DFT results

Compound & Space group & System & Method & Remark & Result \\
\hline
In$_2$Al$_2$PSb$_3$ & P3m1 & in the In$_2$Al$_2$PAs$_3$ lattice & SCAN & - & density of states within about 0.2 eV of the Fermi level 0.113 states/eV per atom \\
Sr-Mg-In compound Sr$_2$MgIn$_3$ & Cm & - & DFT (PBEsol) & - & density of states within about 0.2 eV of the Fermi level 0.422 states/eV per atom; shear modulus (Hill average) 23.76 GPa; Young's modulus (Hill average) 58.66 GPa; Drude plasma energy (mean over directions) 2.995 eV; resistivity times mean free path, ρλ (mean over directions) 27.76 10⁻¹⁶ Ω m²; Poisson's ratio (Hill average) 0.234 \\
Ta4WMo & P4/mmm & - & MS-PBEl & - & density of states within about 0.2 eV of the Fermi level 0.954 states/eV per atom \\
HfZrTiTeSe5 & P1 & on the lattice of HfZrTiTeS5 & r2SCAN meta-GGA & - & density of states within about 0.2 eV of the Fermi level 0.148 states/eV per atom \\
La-Pd-Au-Zn compound LaPdAuZn & R3m & in the LaPdCuZn lattice & HSE06 hybrid DFT & - & density of states within about 0.2 eV of the Fermi level 0.395 states/eV per atom; mean Fermi velocity 6.964 10⁵ m/s \\
La$_4$SiSeS$_2$ & P2/m & in the Y$_4$SiSeS$_2$ lattice & DFT (PBEsol) & - & density of states within about 0.2 eV of the Fermi level 0.405 states/eV per atom \\
NiCu5 & P-6m2 & - & DFT (PBEsol) & - & density of states within about 0.2 eV of the Fermi level 0.467 states/eV per atom; Drude plasma energy (mean over directions) 6.827 eV; Drude plasma energy (in the basal plane) 7.281 eV; Drude plasma energy (along c) 5.812 eV; resistivity times mean free path, ρλ (mean over directions) 7.276 10⁻¹⁶ Ω m²; resistivity times mean free path, ρλ (in the basal plane) 6.183 10⁻¹⁶ Ω m² \\
Y$_4$CS$_2$ & Cmmm & - & DFT (PBEsol) & - & density of states within about 0.2 eV of the Fermi level 0.565 states/eV per atom; shear modulus (Hill average) 54.00 GPa; Young's modulus (Hill average) 133.4 GPa; Poisson's ratio (Hill average) 0.235; longitudinal speed of sound in a polycrystal 5.779 km/s; transverse speed of sound in a polycrystal 3.400 km/s \\
Ti-Au-Zn compound TiAuZn$_4$ & P6/mmm & in the ZrAuZn$_4$ lattice & rMS-RPBEl & doubtful: the cell isn't fully relaxed & density of states within about 0.2 eV of the Fermi level 0.520 states/eV per atom \\
NiSiGe & F$\bar{4}$3m & - & optPBE-vdW & - & density of states within about 0.2 eV of the Fermi level 0.353 states/eV per atom; mean Fermi velocity 7.698 10⁵ m/s; shear modulus (Hill average) 33.28 GPa; Young's modulus (Hill average) 90.89 GPa; elastic constant C11 148.1 GPa; elastic constant C12 94.97 GPa \\
Lu-Ru-Zn compound LuRuZn$_2$ & I4/mmm & - & HSE06 hybrid DFT & - & density of states within about 0.2 eV of the Fermi level 0.289 states/eV per atom; mean Fermi velocity 7.713 10⁵ m/s \\
Zn-Zr-Ir-Ni compound ZnZrIrNi & F$\bar{4}$3m & - & r2SCAN-L & - & density of states within about 0.2 eV of the Fermi level 0.649 states/eV per atom; mean Fermi velocity 4.232 10⁵ m/s \\